Simulation summary

niobium nitride (NbN) (space group P-6m2), Hf_Nb center / r2SCAN / q_Bader(Hf) 1.90 e / atomic magnetic moment of hafnium 0 μB / V_rel 1.7 Å^3 / shortest Hf-N interatomic distance 2.25 Å / shortest Hf-Nb interatomic distance 2.89 Å
alpha-aluminum oxide (space group R-3c), C_O–Hf_Al pair, charge +1, atom: Hf with 5 O at 1.97 to 2.20 Å and 1 C at 2.17 Å, part of the defect / r2SCAN / Hf Bader charge q (ground state) 2.48 e
hydroxyl-covered monoclinic ZrO2(-111) with a bridging OH density of 4.5 × 10¹⁴ cm⁻², Hf atom (bonded to 4 N, and to 2 O of the surface) of intact adsorbed Hf(NEtMe)4, adsorption density 0.75 nm⁻² / r2SCAN on r2SCAN+rVV10 geometries (remark: at best metastable, as a reacted form is lower; a bond of the surface opens) / ground-state QTAIM charge of Hf 2.45 e / Q_Bader of Hf (final state, incl. core-hole charge) 2.44 e / increase in the adsorbate's Bader electron population with the core hole (an overestimate of the charge transfer) 0.26
monoclinic HfO2(001) after amination, with bridge-bonded NH2 at 3.8 nm⁻² and bridge-bonded OH at 3.8 nm⁻², surface Hf atom (bonded to 5 O and N, and to O of the adsorbate; 1.2 Å below the adsorbate-free surface's top heavy atom) beside intact adsorbed H2O, adsorption density 0.95 nm⁻² / r2SCAN on r2SCAN+rVV10 geometries (remark: the surface is metastable, as it has a lower form; at best metastable, as a reacted form is lower) / ground-state QTAIM charge of Hf 2.61 e / Q_Bader of Hf (final state, incl. core-hole charge) 2.75 e
niobium monocarbide (NbC) (space group Fm-3m), Hf diffusion by exchange with a vacancy, substitutional on the Nb site, paired with V_Nb / r2SCAN / q_Bader(Hf) at the transition state 1.99 e / Hf magnetic moment at the saddle point 0 μB / relaxation volume ΔV_rel at the transition state 5.6 Å^3 / d_min(Hf-C) at the TS 2.01 Å
hafnium interstitial in amorphous TaC, initially placed in the largest voids and relaxed, averaged over sites / r2SCAN (remark: a learned potential made the glass) / net atomic charge of Hf at its resting site from Bader analysis 1.69 e / Hf Bader volume at the local minimum 12.7 Å^3 / magnetic moment of Hf at its equilibrium site 0 μB / dNN of Hf at its relaxed site 2.18 Å
amorphous HfO2 capacitor with TiN(111) electrodes and 5.2 excess O atoms per nm², Hf atom (bonded to 7 O at 2.10 to 2.35 Å; 5.0 Å into the amorphous HfO2 from the electrode's outer plane) in a stack / r2SCAN (remark: one small model of the interface; the stack has a lower, rebuilt form) / ground-state QTAIM charge of Hf 2.47 e
titanium nitride (TiN) (space group Fm-3m), decohesion at a (100) layer of hafnium atoms substituting for titanium, areal density of Hf 2.79 per nm² (1 every 4 planar primitive cells), neutral cell, future cleavage plane between layers 2.12 Å apart with Ti and N outermost on each face, Hf sheet in the bulk before fracture / r2SCAN / q_Bader(Hf) 2.12 e / shortest Hf-N interatomic distance 2.152 Å / elongation along the sheet normal 0.10 Å